[r2SCAN+rVV10] bare, unpassivated (001) surface of the C54 polymorph of TiSi2, surface Ti atom (bonded to 6 Si, and to O, Cl and Mo of the adsorbate; 0.1 Å above the adsorbate-free surface's top heavy atom) beside reacted MoOCl4 (split into Cl2Mo (on Si and Ti), O (on Si and Ti) and 2 × Cl (on Ti)), adsorbate coverage of 0.64 per nm² (remark: the thin slab distorts; the surface is metastable, as it has a lower form; other products may be lower): minimum bond distance r_min(Ti–Si) = 2.61 Å, d_max(Ti–Si) = 2.88 Å, surface–adsorbate Ti–O bond length = 2.03 Å, surface–adsorbate Ti–Cl bond length = 2.58 Å, surface–adsorbate Ti–Mo bond length = 2.74 Å